compound, symmetry, method, result
C19H10O3, P-1, r²SCAN+rVV10, energy offset between the first and second valence bands 0.28 eV
Sr2Sc2Sb2S, I4/mmm, r²SCAN+rVV10, formation enthalpy -1.40 eV per atom